DFT results

We ran RPBE on Al segregated at the Σ7 (21-30)[0001] symmetric tilt grain boundary in hcp Ru (areal solute density 1/0.61 nm⁻²) (remark: the same calculation in r2SCAN missed its lab check) and found that its minimum segregation energy over all sites, relative to a substitutional site in bulk Ru (negative if bound) is -0.72 eV.